r2SCAN on HSE06 geometries predicts that F on O's site next to N on O's site in HfO2 (space group Pca21) (charge -1, spin 1/2, on the O site with 3 Hf at a mean 2.10 Å and the O site with 4 Hf at a mean 2.18 Å, about C1 symmetry, nucleus: O with 3 Hf at 2.03 to 2.15 Å, 2.15 Å from the atom with the most spin) (remark: this charge is never the stable one; the electron may be partly the host's own; in a test radical the isotropic part was over 25% off the all-electron value) has an a_iso(¹⁷O) of -18.8 MHz and an anisotropic part b of the ¹⁷O hyperfine interaction (A∥ = a_iso + 2b) of -5.46 MHz.